Computed values

Within revTPSS, rhombohedral GeSb2Te4 (#166) (+4.5% (0001) biaxial strain, out-of-plane dimension fixed) is found to have a density of states within about 0.2 eV of the Fermi level of 0.410 states/eV per atom. triclinic C14H12F12I2N2 (#2) (pressurized to 4 GPa) was studied in rVV10 (remark: doubtful), where its hole mass (harmonic mean over directions) equals 3.140 m_e. Within PBEsol, tetragonal MnFe6Co (#123) (-1.5% axial strain in the [001] direction) is found to have a net magnetic moment of 2.0 μB per atom. Within PBEsol, orthorhombic SrCoNiP2 (#22) (I-4m2-ordered) is found to have a net magnetic moment of 0.0 μB per atom. monoclinic Cd6S2Se3Te (#8) ((001) biaxial strain, ε = -0.8%) was studied in GW (G0W0 from r2SCAN), where its calculated smallest direct gap equals 1.286 eV. orthorhombic Ir2GaB (#63) was studied in PBEsol, where its density of states within about 0.2 eV of the Fermi level equals 0.279 states/eV per atom. Within r²SCAN, hexagonal HfTiP (#189) (-0.5% axial strain in the [11-20] direction) is found to have a reflectance at 589 nm of 61.64 %, a refractive index at 589 nm of 3.085, an extinction coefficient at 589 nm of 3.934, a refractive index at 193 nm of 2.316 and an extinction coefficient at 193 nm of 2.010. rhombohedral MnTiCl6 (#148) (+3.38% shear deformation between [11-20] and [0001]) was studied in MS2, where its net magnetic moment equals 0.6 μB per atom. Within HSE06, monoclinic Ba2CaMgCd2Sb2As2 (#8) is found to have a formation energy of -0.9 eV per atom. Within PBEsol, MoSbF6 (P-3) (remark: not the ground state; doubtful: the cells may be in different spin or electronic states, so their differences needn't come from the stated change) is found to have an energy relative to the R-3 order of 23.67 meV/atom. Within PBEsol, orthorhombic Zn3SeTe2 (#21) is found to have a bulk modulus of 61 GPa. Within PBEsol, AgTeS2 (Pmn21) (at 2 GPa) is found to have a volume of 22 Å³ per atom. tetragonal TiNi2Si3 (#139) was studied in LDA, where its density of states within about 0.4 eV of the Fermi level equals 0.454 states/eV per atom. orthorhombic Sc2Mn4SiGeC2 (#38) (+4.5% shear deformation between [100] and [001]) was studied in LDA, where its density of states within about 0.2 eV of the Fermi level equals 0.559 states/eV per atom, its spin polarisation near the Fermi level equals 0.35 % and its largest spin moment on one atom equals 1.710 μB. Within BEEF-vdW, monoclinic Cu2HgSnTe4 (#5) is found to have a volume of 32 Å³ per atom. Within PBEsol, trigonal Y9In3O2 (#164) (+5.4% shear deformation between [11-20] and [1-100]) is found to have a density of states within about 0.4 eV of the Fermi level of 0.772 states/eV per atom, an energy relative to the unstrained cell of 9.284 meV/atom and a shear stress of 2.366 GPa.